The reaction O-SiH2(NEt2)* → O-SiH3* + EtN=CHMe (β-hydride elimination; following O-H* + SiH2(NEt2)2 → O-SiH2(NEt2)* + HNEt2; the grafted Si is bonded to one O of the surface) on α-cristobalite SiO2(101) with 4.9 single silanols per nm² (1.63 nm² cell) was studied in r2SCAN+rVV10 (remark: not checked against measurements; a lower path may exist), where its activation energy barrier (Ea) equals 2.75 eV and its reverse activation barrier measured from the adsorbed final state equals 1.36 eV.